Calculated properties

r2SCAN meta-GGA predicts that SrZn2MoN4 (space group Pc) has a density ρ of 5.45 g/cm^3, an E_compound − E_competing phases of 43 meV per atom and a cohesive energy (E_coh) of 4.26 eV atom⁻¹.

r²SCAN+rVV10 predicts that β-Fe4Se5 has a volume of 22.8 Å3/atom.

r²SCAN+rVV10 predicts that Fe3TaSe5 (space group P21/m) has a net magnetic moment μ of 0.00 μB per atom.

r²SCAN+rVV10 predicts that Er6CoBr10 (space group P-1) (remark: 4f moments left out; the magnetic order is undecided) has a maximum local magnetic moment of 0.30 μB, a net magnetization of 0.02 T and an energy gain of the FM state over the most stable alternative spin configuration of -1 meV per magnetic atom.

r2SCAN meta-GGA gives BaWF8 (space group P42/mbc) a net magnetic moment μ of 0.00 μB per atom.

r2SCAN meta-GGA gives the (110) face of HfPtCu (space group Pnma) a work function Φ of 4.09 eV.

r2SCAN meta-GGA gives NiInC (space group P3m1) a net magnetic moment μ of 0.00 μB per atom.

r2SCAN meta-GGA predicts that Y3NiHfN5 (space group C2/m) has a density ρ of 7.44 g/cm^3 and a cohesive energy (E_coh) of 6.30 eV atom⁻¹.

r2SCAN meta-GGA gives V3BC2 (space group C2) (non-spin-polarized) a density ρ of 5.57 g/cm^3, a cohesive energy (E_coh) of 6.57 eV atom⁻¹ and a DOS(EF) of 0.493 per eV per atom.

B3LYP predicts that CaTiO3 (space group R-3) has a net magnetic moment μ of 0.00 μB per atom.

r2SCAN meta-GGA gives KCo4O8 (space group I4/m) a shear elastic modulus of 49 GPa and an elastic modulus (E) of 135 GPa.

HSEsol predicts that Rb3Hg2Cl7 (space group I4/mmm) has a net magnetic moment μ of 0.00 μB per atom.

r2SCAN meta-GGA gives Sr2FeAuS4 (space group Pmm2) a maximum local magnetic moment of 3.51 μB, a net magnetization of 0.00 T and an energy gain of the FM state over the most stable alternative spin configuration of -271 meV per magnetic atom.

r2SCAN meta-GGA predicts that BaGe2NbN5 (space group R3m) has a net magnetic moment μ of 0.00 μB per atom.

r2SCAN meta-GGA predicts that LaGa2Al2 (space group I4/mmm) has a bulk modulus K of 78 GPa.

r²SCAN+DMFT at 600 K with a fixed double counting, paramagnetic gives Li5VP3 (space group Imm2) (double counting: fixed, bands: r2scan, kelvin: 600) a DMFT spectral gap in the paramagnetic state of 0.0 eV, a largest screened local moment along one axis from paramagnetic DMFT of 0.96 μB and a largest equal-time local moment along one axis in DMFT of 1.92 μB.